Computed values

Within HSE06, orthorhombic BaO2Sn [No. 59] is found to have a formation energy per atom of -1.98 eV atom⁻¹.
monoclinic AlAsGa3Sb3 [No. 6] was studied in SevenNet-l3i5 (machine-learned potential), where its formation energy per atom equals -0.18 eV atom⁻¹.
Within AM05, tetragonal H4Rb2Zn [No. 139] is found to have a formation energy per atom of -0.16 eV atom⁻¹.
trigonal HgMg3S2Te2 [No. 156] was studied in r²SCAN, where its formation energy per atom equals -1.02 eV atom⁻¹.